Calculated properties

Task: estimate the G0W0+BSE result for zinc selenide [I4̄3m, #217].
Answer: median optical transition energy E_med 5.761 eV

Q: What does GGA-PBEsol give for K₂CuAgHf₂Se₆ [Amm2, #38] (constrained to the K₂CuAgHf₂S₆ lattice)?
A: The median optical transition energy E_med is 3.567 eV.

Task: estimate the r²SCAN result for Ba₂BiSbO₆ [R3̄, #148] (under biaxial strain of +0.5% in the (0001) plane).
Answer: median optical transition energy E_med 7.536 eV, energy relative to the unstrained structure 0.460 meV atom⁻¹ and average in-plane normal stress (+ tensile, − compressive) 1.121 GPa

Q: What does r²SCAN give for Ba3Sn2GeF18 [R32]?
A: The median optical transition energy E_med is 14.67 eV.

Q: What does TASK give for LuScCu₂O₂Se₂ [P4mm, #99]?
A: The median optical transition energy E_med is 6.529 eV.

Task: estimate the r2SCAN+D3(BJ) result for antimony sulfobromide [P3m1, #156].
Answer: median optical transition energy E_med 4.140 eV

Q: What does B1WC give for AuAlSnSe₄ [C2, #5] (I4̄-type ordering)?
A: The median optical transition energy E_med is 4.671 eV.

Q: What does GGA-PBEsol give for MgCdTe2 [Amm2] (+2% uniaxial strain along [010])?
A: The median optical transition energy E_med is 4.397 eV, the energy relative to the unstrained structure is 0.884 meV atom⁻¹ and the longitudinal stress in uniaxial tension (+) or compression (−) is 0.461 GPa.